Simulation summary

Ta3RhCo8 (P2/m, no. 10), Zr substituting for Ta (Zr_Ta) (next to 10 Co and 2 Rh), substituted fraction x = 1/6; r2SCAN+SOC; density of states within about 0.4 eV of the Fermi level: 0.853 states/eV per atom
MnPt7Si2 (I4/mmm), (100) surface, 7.9 Å film; DFT-LDA (remark: not the ground state); work function: 5.29 eV
AuSnSb (P213, no. 198); TM; density of states within about 0.4 eV of the Fermi level: 0.425 states/eV per atom
InAl2GaP3Sb (Pm, no. 6); GGA-PBEsol; formation energy: -0.28 eV/atom
Mg3Ta2TiOs6 (Cmmm, no. 65); MS0; formation energy: -0.12 eV/atom
PtSSe (Cm, no. 8); HSE06+D3(BJ); computed gap between filled and empty levels: 0.000 eV
MoGa2SbO8 (Cmmm); GGA-PBEsol (remark: not the ground state; doubtful); volume: 10.8 Å³/atom
wurtzite-stannite Cu2ZnGeS4 (Pmn21), Ir substituting for Zn, 1 in 4; DSH; computed widest gap near the Fermi level: 1.266 eV; computed gap between filled and empty levels: 1.266 eV; net spin moment of the cell: 1 μB; largest spin moment on one atom: 0.564 μB [experiment: undoped Cu2ZnGeS4 (wurtz-stannite, Pmn21): band gap = 2.25 eV (direct)]